[DD-PBE0 on HSE06 geometries] cubic gallium monoarsenide, (As_Ga + Va_Ga) complex, charge 0, spin 1/2, about C1 symmetry, nucleus: As with 4 As at 2.48 Å, part of the defect, 4.67 Å from the atom with the most spin (remark: probably depends on the cell's size): quadrupole coupling eQVzz/h of ⁷⁵As = -47.0 MHz, net spin on the atom (in its Voronoi cell) = 0.000 electrons